DFT results

Mg2Hg4Se5S [Cm], +1.5% biaxial strain in the (100) plane by HSE06 => distance from Se to its farthest first-shell neighbor 2.697 Å, lattice strain Δd/d0 of the (100) planes -1.552 %